{"compound": "monoclinic barium zirconium sulfide (Ba3Zr2S7)", "space_group": "P2_1/m", "method": "r²SCAN+rVV10", "mean time between polar phonon emissions by a hot electron [fs]": 6.1, "power loss per hot electron to polar optical phonons [eV/ps]": 4.612, "me* (hot electrons) [mₑ]": 0.544, "hot-hole polar optical phonon emission time [fs]": 3.8, "hot-hole −dE/dt from polar LO-phonon emission [eV/ps]": 7.265, "hot-hole mass [mₑ]": 0.904}